Computed values

Calculations on C-site Be (Be_{C}) in 4H-carborundum (4H polytype, charge -1, spin 1/2, on the quasi-cubic site of C, about Cs symmetry, nucleus: Si with 3 C at 1.90 to 1.91 Å and 1 Be at 1.97 Å, 1.97 Å from the atom with the most spin, mean of 2 alike) with PBEsol on HSE06 geometries yield a spin-up minus spin-down electron count in the atom's Voronoi cell of 0.009 electrons. Calculations on the Ta–Al complex (Ta_{Hf}–Al_{Hf}) in monoclinic hafnium(IV) oxide (space group P2₁/c) (charge +1, spin 1/2, about C1 symmetry, nucleus: Hf with 7 O at 2.03 to 2.28 Å, 2.28 Å from the atom with the most spin) with PBEsol on HSE06 geometries (remark: a lower, rearranged state exists) yield a spin-up minus spin-down electron count in the atom's Voronoi cell of -0.010 electrons. With r2SCAN on HSE06 geometries, we obtain for the Mg–F complex (Mg_{Hf}–F_{O}) in hafnium zirconate (HfZrO₄) (space group Pc) (polar orthorhombic phase, Hf and Zr in alternate (001) planes, charge 0, spin 1/2, on the O site with 1 Hf and 2 Zr at a mean 2.11 Å, about C1 symmetry, nucleus: Hf with 7 O at 2.02 to 2.26 Å, 2.26 Å from the atom with the most spin) (remark: this charge is never the stable one) a spin-up minus spin-down electron count in the atom's Voronoi cell of -0.012 electrons.